Simulation summary

We ran PET-OMat-S (machine-learned potential) on NiIn$_2$SnBi in P3m1 and found that its G$_H$ is 14.75 GPa, its VRH Young's modulus is 40.09 GPa, its elastic modulus C$_{11}$ is 66.02 GPa, its elastic modulus C$_{12}$ is 39.40 GPa, its elastic modulus C$_{13}$ is 40.19 GPa and its elastic modulus C$_{33}$ is 57.24 GPa.
We ran PET-OMAD-S (machine-learned potential) on Zn2Ge2P3As in C2 and found that its G$_H$ is 44.68 GPa, its VRH Young's modulus is 112.2 GPa, its Poisson's ratio from the Hill-averaged bulk and shear moduli is 0.256, its longitudinal wave velocity of the polycrystalline aggregate is 5.480 km/s, its isotropic aggregate V$_S$ is 3.139 km/s and its θ$_D$ from elastic constants is 380.5 K.